DFT results

Ag8Au2Sn2Bi3Sb in Fmm2
functional: PBEsol
remark: doubtful: the cell and its end members may not have kept one structure
energy of mixing from Ag4AuSnSb2 and Ag4AuSnBi2 in the P-4m2 structure: -0.221 meV/atom